DFT results

## 4H-carborundum, B–S complex (B_C–S_C), 4H polytype, charge 0, C1 but nearly Cs symmetry, atom: the defect's B, with 4 Si as neighbours
HSE06 at r2SCAN's lattice results
highest single-atom vibrational wavenumber with all other atoms frozen: 863 cm⁻¹